Computed values

Q: What does DFT-r2SCAN give for diffusion of Ta along the Σ11 (113)[1-10] symmetric tilt GB in fcc Ir (remark: this method missed its lab check)?
A: The Ta–V pair migration energy along [1-10] (Ir sites) is 1.43 eV and the Ta–V pair migration energy along [33-2] (Ir sites) is 2.64 eV.